| compound | symmetry | system | method | strain along the (0001) plane normal [%] |
|---|---|---|---|---|
| CuInI4 | P-3m1 | +2.4% biaxial strain in the (0001) plane | PBE+D3(BJ) | -2.500 |
| rhombohedral SbBN2 | R3m | -1.6% biaxial strain in the (0001) plane | PBEsol | 0.237 |